Calculations on a surface Ru atom (bonded to H and 9 Ru; level with the adsorbate-free surface's top heavy atom; one of 2 alike) beside reacted (benzene)(1,3-cyclohexadiene)ruthenium (split into C12H13Ru (on Ru) and H (on Ru)) on pristine Ru(0001) (adsorbate coverage of 0.99 per nm²) with r2SCAN+rVV10 (remark: other products may be lower) yield a d(Ru–H) of 1.90 Å, a length of the shortest ruthenium–ruthenium bond of 2.57 Å and a largest bond length d(Ru–Ru) of 2.73 Å.